HSE06 on r2SCAN+rVV10 geometries run on Pca2₁ Hf0.5Zr0.5O2 with 6.25% La on cation sites, compensated by vacancies on 1.56% of O sites, (111)-oriented film at +3% biaxial strain, single Hf15Zr15La2O63 special quasirandom structure (remark: not checked against measurements) finished: calculated band gap (counting any defect levels) = 5.06 eV
DFT-r2SCAN run on zinc blende GaN with La on 33.3% of the cation sites, stress-free, one quasi-random Ga32La16N48 cell (remark: the same calculation in HSE06 missed its lab check) finished: calculated band gap (counting any defect levels) = 1.73 eV
DFT (LDA) run on Sn-doped t-ZrO2 (P42/nmc) with 3.12% cation substitution and 3.12% of O sites vacant, the vacancies left uncompensated, stress-free, Zr31SnO62 SQS supercell, one configuration (remark: not checked against measurements) finished: calculated band gap (counting any defect levels) = 1.40 eV
DFT-HSE06 run on Hf0.5Zr0.5O2:Al,Y (P21/c monoclinic), Al on 6.25% and Y on 6.25% of cation sites, compensating vacancies on 3.12% of O sites, stress-free, Hf14Zr14Al2Y2O62 SQS supercell, one configuration (remark: not checked against measurements) finished: calculated band gap (counting any defect levels) = 5.30 eV
HSE06 on r2SCAN+rVV10 geometries run on Pca2₁ ZrO2 with 9.38% Pb on cation sites, compensated by vacancies on 4.69% of O sites, cell relaxed to zero stress, single Zr29Pb3O61 SQS, lowest-energy polarization inversion path found with no imposed uniformity, 32 f.u. finished: calculated band gap (at the transition state) = 3.90 eV
DFT-r2SCAN run on zinc and tantalum co-doped zinc blende AlN, 8.33 at.% Zn and 4.17 at.% Ta on the cation sublattice, stress-free, Al42Zn4Ta2N48 SQS supercell, one configuration (remark: the same calculation in HSE06 missed its lab check) finished: calculated band gap (counting any defect levels) = 1.77 eV
DFT-HSE06 run on ZrO2:Gd,Ce (P21/c monoclinic), Gd on 12.5% and Ce on 6.25% of cation sites, compensating vacancies on 3.12% of O sites, stress-free, Zr26Gd4Ce2O62 SQS supercell, one configuration (remark: not checked against measurements; 4f levels left out) finished: calculated band gap (counting any defect levels) = 3.98 eV
HSE06 on r2SCAN+rVV10 geometries run on Pca2₁ Hf0.5Zr0.5O2 with 6.25% Sr on cation sites, compensated by vacancies on 3.12% of O sites, (111)-oriented film at -2% biaxial strain, single Hf15Zr15Sr2O62 special quasirandom structure (remark: not checked against measurements) finished: calculated band gap (counting any defect levels) = 5.35 eV
RPBE on r2SCAN+rVV10 geometries run on P4mm-PbTiO3 (bulk crystal), unstrained (remark: not checked against measurements) finished: calculated band gap = 1.78 eV
DFT-HSE06 run on Pca2₁ ZrO2 with Sc on 6.25% and V on 6.25% of the cation sites, stress-free, Zr28Sc2V2O64 SQS supercell, one configuration (remark: not checked against measurements; the polar phase is strongly distorted) finished: calculated band gap (counting any defect levels) = 3.66 eV
DFT-PBEsol run on calcium-doped ZrO2, monoclinic P21/c polymorph, 3.12% cation-site substitution, 1.56% of O sites vacant as compensation, +3% biaxial strain relative to the polar phase's (111) plane, lowest-energy orientation for this phase, one Zr31CaO63 SQS cell (remark: not checked against measurements) finished: calculated band gap (counting any defect levels) = 3.59 eV
DFT-r2SCAN run on tetragonal (P42/nmc) Hf0.5Zr0.5O2 with Er on 6.25% of the cation sites and compensating vacancies on 1.56% of the O sites, clamped to the polar phase's (001) plane at -2% biaxial strain, in its own lowest orientation, one quasi-random Hf15Zr15Er2O63 cell (remark: not checked against measurements; 4f levels left out) finished: calculated band gap (counting any defect levels) = 4.56 eV